Calculated properties

hcp Co, diffusion of Co-site Ag via Co vacancies, path: the lowest for long-range travel within one plane by RPBE (remark: a rival form or path lies close; this method missed its lab check) => lowest principal value of the saddle's elastic dipole less the ground state's orientation average (positive if it expands the crystal) -1.7 eV, middle principal value of the saddle's elastic dipole less the ground state's orientation average (positive if it expands the crystal) 3.2 eV, highest principal value of the saddle's elastic dipole less the ground state's orientation average (positive if it expands the crystal) 5.6 eV